First-principles data

[hybrid DFT (HSE06)] zinc-blende GaAs [F4̄3m], O–vacancy complex (O_As–Va_Ga), charge 0, spin 1, about Cs symmetry, nucleus: As with 3 Ga at 2.44 to 2.46 Å, with the most spin, mean of 2 alike (remark: the isotropic part lacks core polarization; in a test radical the isotropic part was over 25% off the all-electron value): isotropic ⁷⁵As hyperfine coupling a = 211 MHz, axial ⁷⁵As hyperfine coupling b (A∥ = a + 2b) = 67.2 MHz